Simulation summary

Crystal; Symmetry; System; experiment; Functional; Remark; Result
aluminum oxide (Al2O3); C2/c; (010) surface plane, slab thickness = 5.7 Å; Al2O3 (phase not stated): electron affinity = 1.92 eV; PBEsol; -; E_vac − E_CBM 3.7 eV
IrPTe; Pca21; (010) surface, 18.2 Å film; -; r2SCAN; -; E_vac − E_CBM 4.3 eV
Sc3NiAl5; P31m; neutral Al-site vacancy (9-fold site), relative to the pure elements, supercell of 27 atoms; -; r2SCAN; -; E_form 1.7 eV
Zn3RuOs2F18; P3; -; -; SOGGA; -; formation energy per atom -1.8 eV atom⁻¹
Cd4Zn3S6Se; R3m; neutral Cd vacancy (site 2 of 4), 42-atom cell, from the pure elements; -; r2SCAN+D3(BJ); doubtful: it includes the strain energy of another functional's geometry; E_form 4.4 eV
Na2CdGeO4; I-4; neutral Ge-site vacancy, cell size N_atoms = 40; -; MS1; -; "net spin magnetic moment per cell 4 Bohr magnetons; maximum local spin moment 0.829 Bohr magnetons"
LuGe2TaO8; I-4; S substituting for O (site 2 of 2), 1 in 16; -; PBEsol; -; "calculated maximum gap around the Fermi energy 2.404 eV; calculated E_gap (HOMO-LUMO) 2.404 eV"
CsKTi2O12I2; C2; -; -; optPBE-vdW; doubtful: it includes the strain energy of another functional's geometry; formation energy per atom -1.7 eV atom⁻¹
K2PtSb2(100) surface; Cmcm; slab thickness = 6.9 Å; -; PBEsol; -; ionization potential 2.6 eV
MgBeZn2Te4(11-20) surface; P3m1; slab thickness = 8.5 Å; -; HISS; -; calculated bandgap energy 3.5 eV
MgRuO4; -; slab model of the (001) surface, ~8 Å thick ({101} of the parent tetragonal lattice); -; HSE06; doubtful; E_vac − E_CBM 5.8 eV
CoPtCu2(100) surface; I-4m2; slab thickness = 7.4 Å; -; LDA; -; "near-Fermi-level density of states (DOS, window half-width ≈ 0.2 eV) 1.172 states/eV per atom; DOS spin polarization near EF -70.42 %; maximum local spin moment 1.883 Bohr magnetons"
Ba4GeP; P4/mmm; neutral Ge vacancy, 24-atom cell; -; PBEsol; doubtful: the average over energy may be far from the value at the Fermi level itself, and can even change the other way; near-Fermi-level density of states (DOS, window half-width ≈ 0.4 eV) 0.809 states/eV per atom
In6Se5S; P3m1; substitutional Zn impurity at the In site (site 2 of 6), 1 in every 18 substituted; -; LDA; doubtful; "net spin magnetic moment per cell 0.000 Bohr magnetons; maximum local spin moment 0.000 Bohr magnetons"
Ti2IrSi2(010) surface; C2/m; slab thickness = 3.9 Å; -; PBEsol; -; work function 4.6 eV
Ta5Nb2MoC8; Pm; -; -; PET-OMAD-S (machine-learned potential); -; formation energy per atom -0.3 eV atom⁻¹
Nb2FePtSn2; I-42d; -; -; LDA; -; calculated bandgap energy 0.5 eV
Ti4Ta4W3; C2/m; -; -; r2SCAN; -; volume 17 Å^3/atom
Y5AgSe3S; Cm; -; -; PET-MAD-S 1.6 (machine-learned potential); -; "shear modulus (VRH average) 32.13 GPa; VRH Young's modulus 84.15 GPa; max. Γ phonon freq. (computed cell) 252.5 cm⁻¹; Y5AgSe4–Y5AgS4 mixing energy (C2/m endmembers as reference) 3.145 meV/atom; Voigt-Reuss-Hill Poisson ratio ν_VRH 0.310; polycrystalline longitudinal sound velocity 4.525 km/s"
LaYCoIn; Cmc21; -; -; PET-OMat-S (machine-learned potential); -; "shear modulus (VRH average) 22.80 GPa; VRH Young's modulus 59.39 GPa; max. Γ phonon freq. (computed cell) 168.0 cm⁻¹; La2CoIn–Y2CoIn mixing energy (Cmcm endmembers as reference) 7.350 meV/atom; Voigt-Reuss-Hill Poisson ratio ν_VRH 0.302; polycrystalline longitudinal sound velocity 3.519 km/s"
YRuSn2; Cmcm; -; -; PET-OMat-S (machine-learned potential); -; "shear modulus (VRH average) 37.39 GPa; VRH Young's modulus 99.05 GPa; Voigt-Reuss-Hill Poisson ratio ν_VRH 0.324; polycrystalline longitudinal sound velocity 4.223 km/s; transverse acoustic velocity vT in polycrystalline form 2.153 km/s; θD^el 256.3 K"
Sr2Pt3PdSi4; P-4m2; -; -; HSE06; -; near-Fermi-level density of states (DOS, window half-width ≈ 0.4 eV) 0.376 states/eV per atom
GeSi3(110) surface; I-42d; H-passivated thin film, t = 3.9 Å; -; LAK; -; calculated smallest direct gap 2.687 eV
Cs2PuO2Cl4; C2/m; (001) surface, 5.9 Å film; -; HSE06; -; E_vac − E_CBM 4.7 eV
Zr2PbC MAX phase; -; -; -; vdW-DF; doubtful: it includes the strain energy of another functional's geometry; formation energy per atom -0.7 eV atom⁻¹
CdHg3S2Te2; Amm2; neutral S-on-Te antisite (next to 4 Hg), 32-atom cell; -; r2SCAN; -; "average nearest-neighbor outward relaxation at the defect site -0.202 Å; max. displacement of host atoms 0.212 Å"
Rh2Co3(10-11) surface; R-3m; slab thickness = 4.5 Å; -; PBEsol+SOC; doubtful: it includes the strain energy of another functional's geometry; surface energy 2.6 J/m2
Pd3In; Pm-3m; substitutional Co impurity at the Pd site, 1 in every 24 substituted; -; r2SCAN; -; "near-Fermi-level density of states (DOS, window half-width ≈ 0.4 eV) 0.577 states/eV per atom; DOS spin polarization near EF -7.30 %; net spin magnetic moment per cell 3.229 Bohr magnetons; maximum local spin moment 2.329 Bohr magnetons"
BaIn2As2; P2/m; -; -; mBEEF; -; "calculated maximum gap around the Fermi energy 0.444 eV; calculated E_gap (HOMO-LUMO) 0.444 eV"
PtInF6; C2/m; substitutional Sn impurity at the In site, 1 in every 4 substituted; -; rVV10; -; substitution energy 0.1 eV
Ta2NbVN4; P-6m2; substitutional Mn impurity at the vanadium site, 1 in every 4 substituted; -; PET-OMat-S (machine-learned potential); -; substitution energy 2.1 eV
BaLaCuO4; I4mm; substitutional Cd impurity at the Cu site, 1 in every 5 substituted; -; AM05; doubtful: it includes the strain energy of another functional's geometry; substitution energy 0.3 eV